second saddle point on the pathway for aqueous-phase Si–N cleavage by H3PO4 in a Si(NHSiH3)F2–NHSiH3 cluster representing silicon nitride, 3 further explicit waters, etchant at 1 mol/L, associative path; at this point: 2 H transfers by ωB97M-V/SMD//B3LYP-D4 → Wiberg bond order (WBO) of the silicon–nitrogen bond to the leaving group 0.64, q_IAO(central Si) 1.89 e, q_IAO(leaving N) -1.10 e
second transition state in the aqueous cleavage of the Si-N bond of Si(NH2)2F-NHSiH3 (a cluster model of silicon nitride) by F⁻, no further explicit waters, etchant at 1 mol/L, associative path; at this point: Si-N breaks by ωB97M-V/SMD//B3LYP-D4 → Wiberg bond order (WBO) of the silicon–nitrogen bond to the leaving group 0.06, q_IAO(central Si) 1.94 e, q_IAO(leaving N) -1.31 e
second saddle point on the path by which water, aided by NH3, cleaves the Si–N bond of the silicon nitride model compound Si(OH)3-N(SiH3)2 in aqueous solution, 3 further explicit waters, etchant at 1 mol/L, associative path; at this point: Si-N breaks and H transfer by ωB97M-V/SMD//B3LYP-D4 → Wiberg bond order (WBO) of the silicon–nitrogen bond to the leaving group 0.45, q_IAO(central Si) 1.82 e, q_IAO(leaving N) -1.22 e
first intermediate in the aqueous cleavage of the Si-N bond of Si(NH2)3-N(CH3)SiH3 (a cluster model of SiCN) by water (helped by H3PO4), 3 further explicit waters, etchant at 1 mol/L, associative path; at this point: adduct by ωB97M-V/SMD//B3LYP-D4 → Wiberg bond order (WBO) of the silicon–nitrogen bond to the leaving group 0.68, q_IAO(central Si) 1.69 e, q_IAO(leaving N) -1.01 e, Wiberg index of the Si–O bond just formed 0.49
second transition state in the aqueous cleavage of the Si-N bond of Si(NHSiH3)3-NH2 (a cluster model of silicon nitride) by two HF, 3 further explicit waters, etchant at 1 mol/L, its parts already together, associative path; at this point: Si-N breaks by ωB97M-V/SMD//B3LYP-D4 → Wiberg bond order (WBO) of the silicon–nitrogen bond to the leaving group 0.13, q_IAO(central Si) 1.81 e, q_IAO(leaving N) -0.84 e
second transition state in the aqueous cleavage of the Si-N bond of Si(NHSiH3)(NH2)2-NH2 (a cluster model of silicon nitride) by acid hydrolysis with H3O⁺, 3 further explicit waters, etchant at 1 mol/L, associative path; at this point: H transfer by ωB97M-V/SMD//B3LYP-D4 → Wiberg bond order (WBO) of the silicon–nitrogen bond to the leaving group 0.41, q_IAO(central Si) 1.72 e, q_IAO(leaving N) -0.77 e
third activated complex formed as NH3 breaks the Si–N bond of Si(NH2)2F-NHSiH3 (a cluster mimicking silicon nitride) in aqueous solution, 3 further explicit waters, etchant at 1 mol/L, associative path; at this point: Si-N forms by ωB97M-V/SMD//B3LYP-D4 → Wiberg bond order (WBO) of the silicon–nitrogen bond to the leaving group 0.73, q_IAO(central Si) 1.80 e, q_IAO(leaving N) -1.17 e, Wiberg index for the partially formed Si-N bond 0.12
the second intermediate in the aqueous cleavage of the Si-N bond of Si(NH2)2(OH)-NH2 (a cluster model of silicon nitride) by water (helped by H3PO4), 3 further explicit waters, etchant at 1 mol/L, associative path; at this point: adduct by ωB97M-V/SMD//B3LYP-D4 → Wiberg bond order (WBO) of the silicon–nitrogen bond to the leaving group 0.46, q_IAO(central Si) 1.80 e, q_IAO(leaving N) -0.77 e
second transition structure along the aqueous reaction pathway for F⁻-mediated Si–N scission in SiCN modeled as a Si(CH3)(NH2)2-NHSiH3 cluster, 3 further explicit waters, etchant at 1 mol/L, associative path; at this point: H transfer by ωB97M-V/SMD//B3LYP-D4 → Wiberg bond order (WBO) of the silicon–nitrogen bond to the leaving group 0.43, q_IAO(central Si) 1.70 e, q_IAO(leaving N) -1.04 e
fourth intermediate in the aqueous cleavage of the Si-N bond of Si(NH2)F2-N(SiH3)2 (a cluster model of silicon nitride) by HF with H3O⁺, 3 further explicit waters, etchant at 1 mol/L, its parts already together, associative path; at this point: adduct by ωB97M-V/SMD//B3LYP-D4 → Wiberg bond order (WBO) of the silicon–nitrogen bond to the leaving group 0.44, q_IAO(central Si) 1.91 e, q_IAO(leaving N) -1.08 e, Wiberg index of the Si–O bond just formed 0.54
first intermediate in the aqueous cleavage of the Si-N bond of Si(NH2)2F-NHSiH3 (a cluster model of silicon nitride) by acid hydrolysis with H3O⁺, 2 further explicit waters, etchant at 1 mol/L, associative path; at this point: adduct by ωB97M-V/SMD//B3LYP-D4 → Wiberg bond order (WBO) of the silicon–nitrogen bond to the leaving group 0.80, q_IAO(central Si) 1.83 e, q_IAO(leaving N) -1.19 e, Wiberg index of the Si–O bond just formed 0.41
SiCN model cluster Si(CH3)3-NHSiH3 at the second transition state of its silicon–nitrogen bond scission by HF in aqueous medium, 3 further explicit waters, etchant at 1 mol/L, associative path; at this point: Si-N breaks by ωB97M-V/SMD//B3LYP-D4 → Wiberg bond order (WBO) of the silicon–nitrogen bond to the leaving group 0.22, q_IAO(central Si) 1.54 e, q_IAO(leaving N) -0.97 e
second saddle point on the path by which water, aided by H3PO4, cleaves the Si–N bond of the silicon nitride model compound Si(NH2)3-NH2 in aqueous solution, 3 further explicit waters, etchant at 1 mol/L, associative path; at this point: H transfer by ωB97M-V/SMD//B3LYP-D4 → Wiberg bond order (WBO) of the silicon–nitrogen bond to the leaving group 0.50, q_IAO(central Si) 1.73 e, q_IAO(leaving N) -0.78 e
the first intermediate in the aqueous cleavage of the Si-N bond of Si(NH2)2-NH in the ring Si(NH2)2NH(SiH2NH)2 (a cluster model of silicon nitride) by HF with H3O⁺, 3 further explicit waters, etchant at 1 mol/L, its parts already together, associative path; at this point: adduct by ωB97M-V/SMD//B3LYP-D4 → Wiberg bond order (WBO) of the silicon–nitrogen bond to the leaving group 0.74, q_IAO(central Si) 1.80 e, q_IAO(leaving N) -1.19 e, Wiberg index of the Si–F bond just formed 0.60
second transition state in the aqueous cleavage of the Si-N bond of Si(NH2)2F-NHSiH3 (a cluster model of silicon nitride) by HF with H3PO4, 3 further explicit waters, etchant at 1 mol/L, its parts already together, associative path; at this point: H transfer by ωB97M-V/SMD//B3LYP-D4 → Wiberg bond order (WBO) of the silicon–nitrogen bond to the leaving group 0.82, q_IAO(central Si) 1.88 e, q_IAO(leaving N) -1.18 e
fifth transition state in the aqueous cleavage of the Si-N bond of Si(NH2)3-NHSiH3 (a cluster model of silicon nitride) by H3PO4 with H3O⁺, 3 further explicit waters, etchant at 1 mol/L, its parts already together, associative path; at this point: H transfer by ωB97M-V/SMD//B3LYP-D4 → Wiberg bond order (WBO) of the silicon–nitrogen bond to the leaving group 0.60, q_IAO(central Si) 1.71 e, q_IAO(leaving N) -1.08 e
sixth transition state in the aqueous cleavage of the Si-N bond of Si(OSiH3)2(NH2)-NHSiH3 (a cluster model of silicon oxynitride) by F⁻, 3 further explicit waters, etchant at 1 mol/L, associative path; at this point: Si-N breaks by ωB97M-V/SMD//B3LYP-D4 → Wiberg bond order (WBO) of the silicon–nitrogen bond to the leaving group 0.17, q_IAO(central Si) 1.82 e, q_IAO(leaving N) -0.98 e
first transition state in the aqueous cleavage of the Si-N bond of Si(OH)3-NH2 (a cluster model of silicon nitride) by HF with acetic acid, 3 further explicit waters, etchant at 1 mol/L, its parts already together, associative path; at this point: Si-F forms by ωB97M-V/SMD//B3LYP-D4 → Wiberg bond order (WBO) of the silicon–nitrogen bond to the leaving group 0.55, q_IAO(central Si) 1.91 e, q_IAO(leaving N) -0.80 e, Wiberg index for the partially formed Si-F bond 0.12
sixth transition state in the aqueous cleavage of the Si-N bond of Si(NH2)2F-NHSiH3 (a cluster model of silicon nitride) by H3PO4, 1 further explicit water, etchant at 1 mol/L, associative path; at this point: Si-N breaks by ωB97M-V/SMD//B3LYP-D4 → Wiberg bond order (WBO) of the silicon–nitrogen bond to the leaving group 0.06, q_IAO(central Si) 1.89 e, q_IAO(leaving N) -1.02 e
second saddle point on the pathway for aqueous-phase Si–N cleavage by H2SO4 in a Si(NH2)3–NHSiH3 cluster representing silicon nitride, 3 further explicit waters, etchant at 1 mol/L, its parts already together, associative path; at this point: H transfer by ωB97M-V/SMD//B3LYP-D4 → Wiberg bond order (WBO) of the silicon–nitrogen bond to the leaving group 0.79, q_IAO(central Si) 1.74 e, q_IAO(leaving N) -1.19 e
the second transition state in the aqueous cleavage of the Si-N bond of Si(NH2)F2-NHSiH3 (a cluster model of silicon nitride) by acid hydrolysis with H3O⁺, 3 further explicit waters, etchant at 1 mol/L, associative path; at this point: H transfer by ωB97M-V/SMD//B3LYP-D4 → Wiberg bond order (WBO) of the silicon–nitrogen bond to the leaving group 0.80, q_IAO(central Si) 1.92 e, q_IAO(leaving N) -1.19 e
the first intermediate in the aqueous cleavage of the Si-N bond of Si(NH2)3-NH2 (a cluster model of silicon nitride) by water (helped by H2SO4), 3 further explicit waters, etchant at 1 mol/L, its parts already together, associative path; at this point: adduct by ωB97M-V/SMD//B3LYP-D4 → Wiberg bond order (WBO) of the silicon–nitrogen bond to the leaving group 0.45, q_IAO(central Si) 1.74 e, q_IAO(leaving N) -0.77 e, Wiberg index of the Si–O bond just formed 0.47
second intermediate in the aqueous cleavage of the Si-N bond of SiH-NH at a corner of the cage Si4(NH)6, whose other corners bear H (a cluster model of silicon nitride) by F⁻, 3 further explicit waters, etchant at 1 mol/L, associative path; at this point: adduct by ωB97M-V/SMD//B3LYP-D4 → Wiberg bond order (WBO) of the silicon–nitrogen bond to the leaving group 0.35, q_IAO(central Si) 1.53 e, q_IAO(leaving N) -0.98 e, Wiberg index of the Si–F bond just formed 0.49
the third transition state in the aqueous cleavage of the Si-N bond of Si(NH2)2F-NHSiH3 (a cluster model of silicon nitride) by H3PO4, 6 further explicit waters, etchant at 1 mol/L, associative path; at this point: Si-O forms by ωB97M-V/SMD//B3LYP-D4 → Wiberg bond order (WBO) of the silicon–nitrogen bond to the leaving group 0.80, q_IAO(central Si) 1.83 e, q_IAO(leaving N) -1.19 e, Wiberg index for the partially formed Si-O bond 0.05
the transition state in the aqueous cleavage of the Si-N bond of Si(OH)2-NH in the ring Si(OH)2NH(SiH2NH)2 (a cluster model of silicon nitride) by water, 3 further explicit waters, in pure water, direct path with no adduct; at this point: Si-O forms, Si-N breaks and 3 H transfers by ωB97M-V/SMD//B3LYP-D4 → Wiberg bond order (WBO) of the silicon–nitrogen bond to the leaving group 0.18, q_IAO(central Si) 1.81 e, q_IAO(leaving N) -0.98 e, Wiberg index for the partially formed Si-O bond 0.42
third intermediate in the aqueous cleavage of the Si-N bond of Si(NHSiH3)2(OH)-NHSiH3 (a cluster model of silicon nitride) by NH2OH (by its O), 3 further explicit waters, etchant at 1 mol/L, associative path; at this point: adduct by ωB97M-V/SMD//B3LYP-D4 → Wiberg bond order (WBO) of the silicon–nitrogen bond to the leaving group 0.41, q_IAO(central Si) 1.73 e, q_IAO(leaving N) -0.94 e
intermediate in the aqueous cleavage of the Si-N bond of SiF-NH at a corner of the cage Si4(NH)6, whose other corners bear H (a cluster model of silicon nitride) by acid hydrolysis with H3O⁺, 3 further explicit waters, etchant at 1 mol/L, associative path; at this point: adduct by ωB97M-V/SMD//B3LYP-D4 → Wiberg bond order (WBO) of the silicon–nitrogen bond to the leaving group 0.41, q_IAO(central Si) 1.82 e, q_IAO(leaving N) -0.95 e, Wiberg index of the Si–O bond just formed 0.48
the second transition state in the aqueous cleavage of the Si-N bond of Si(NHSiH3)2F-NHSiH3 (a cluster model of silicon nitride) by H2O2 (keeping its O-O bond), 3 further explicit waters, etchant at 1 mol/L, associative path; at this point: H transfer by ωB97M-V/SMD//B3LYP-D4 → Wiberg bond order (WBO) of the silicon–nitrogen bond to the leaving group 0.75, q_IAO(central Si) 1.77 e, q_IAO(leaving N) -1.18 e
second intermediate in the aqueous cleavage of the Si-N bond of SiF2-NH in the ring SiF2NH(SiH2NH)2 (a cluster model of silicon nitride) by HF, 3 further explicit waters, etchant at 1 mol/L, associative path; at this point: adduct by ωB97M-V/SMD//B3LYP-D4 → Wiberg bond order (WBO) of the silicon–nitrogen bond to the leaving group 0.45, q_IAO(central Si) 1.94 e, q_IAO(leaving N) -0.96 e
TS1 for Si-N cleavage of Si(CH3)(NH2)2-NHSiH3 (SiCN cluster model) by aqueous F⁻, 3 further explicit waters, etchant at 1 mol/L, associative path; at this point: Si-F forms by ωB97M-V/SMD//B3LYP-D4 → Wiberg bond order (WBO) of the silicon–nitrogen bond to the leaving group 0.76, q_IAO(central Si) 1.67 e, q_IAO(leaving N) -1.18 e, Wiberg index for the partially formed Si-F bond 0.17
second transition structure in the reaction where the OH⁻ anion cleaves the Si–N bond of Si(NH2)3–NH2 (a molecular model of silicon nitride) in water, 3 further explicit waters, etchant at 1 mol/L, associative path; at this point: H transfer by ωB97M-V/SMD//B3LYP-D4 → Wiberg bond order (WBO) of the silicon–nitrogen bond to the leaving group 0.51, q_IAO(central Si) 1.70 e, q_IAO(leaving N) -0.90 e
2nd Si-N scission intermediate (Si nitride model cluster: SiF3-NHSiH3, etching species: NH2O⁻, solvent: water), 3 further explicit waters, etchant at 1 mol/L, associative path; at this point: adduct by ωB97M-V/SMD//B3LYP-D4 → Wiberg bond order (WBO) of the silicon–nitrogen bond to the leaving group 0.74, q_IAO(central Si) 1.95 e, q_IAO(leaving N) -1.19 e, Wiberg index of the Si–O bond just formed 0.64